According to SevenNet-0 (machine-learned potential), Ta$_3$Nb$_5$Pb (Imm2) has a bulk modulus B$_0$ of 155 GPa.
At the MS-B86bl level, lithium substituting for beryllium in Be$_2$Hf (P6/mmm) (site fraction 1/24) shows a density of electronic states g(E) within roughly 0.4 eV on either side of the Fermi level of 0.577 states/eV per atom.
At the DFT-PBEsol level, a neutral Se vacancy in LaYGeSe (R3m) (28-atom cell) shows a density of electronic states g(E) within roughly 0.4 eV on either side of the Fermi level of 0.422 states/eV per atom.
According to MS1, Mg$_2$Pb$_2$Se$_3$Te (P1) (remark: doubtful) has an electron effective mass m* of 0.30 m₀.